Simulation summary

Calculations on a neutral Cd-on-Mg antisite in MgCd2SnO4 in Amm2 (32-atom cell) with r²SCAN+D3(BJ) yield an average outward breathing displacement of the defect's nearest neighbours of 0.169 Å and a largest atomic shift in the host crystal of 0.193 Å.